Calculated properties

DFT (PBEsol) run on cubic Ba2SbVO6 [Fm-3m] finished: formation energy = -2.39 eV/atom
DFT (PBE) run on rhombohedral Cd4Hg4TeS3Se4 [R3m] finished: formation energy = -0.39 eV/atom
WC run on chalcopyrite MgSiAs2 [I-42d] finished: formation energy = -0.31 eV/atom
DFT-LDA run on monoclinic Ti3IrSi4 [Pm] finished: formation energy = -0.71 eV/atom
DFT (PBEsol) run on cubic Ag3NbS4 [P-43m] finished: formation energy = -0.48 eV/atom
MACE-MPA-0 (machine-learned potential) run on CdGeN2 [P3m1] finished: formation energy = 0.24 eV/atom
DFT (PBE) run on monoclinic Ti2GeO6 [C2] finished: formation energy = -2.53 eV/atom
r2SCAN meta-GGA run on Pt3SeS5, isolated sheet (remark: doubtful: it includes the strain energy of another functional's geometry) finished: formation energy = -0.44 eV/atom
DFT-LDA run on WPb2 [P6222] (remark: doubtful: it includes the strain energy of another functional's geometry) finished: formation energy = 1.08 eV/atom
TPSS run on monoclinic Co3Pt5GeSi7 [Pm] (remark: doubtful: it includes the strain energy of another functional's geometry) finished: formation energy = -0.58 eV/atom
SCAN run on alpha-Si3N4 [P31c] (remark: doubtful: it includes the strain energy of another functional's geometry) finished: formation energy = -1.33 eV/atom [experiment: formation enthalpy -850.9 kJ/mol (α)]
RPBE run on cubic Sn3ZnO4 [Pm-3m] finished: formation energy = -0.71 eV/atom